According to rev-vdW-DF2, adsorbed C₂H₅ splitting into adsorbed CH₃ and CH₂ on the η2-CuAl(001) slab (Al/Cu-terminated, axes b < c < a) has a d(C–C) at the saddle point for the bond being cleaved of 2.25 Å, an imaginary frequency of the transition state (magnitude, rigid slab) of 432 cm^-1, a net adsorbate charge at the transition state from Bader analysis of -0.94 e and a ZPE(TS) − ZPE(reactant state) of -0.11 eV.